Computed values

Calculations on the tetragonal Mn5Si2 (110) surface (No. 92) (Mn8Si2 termination above Mn) with r2SCAN meta-GGA yield an E_vac − EF of 3.99 eV.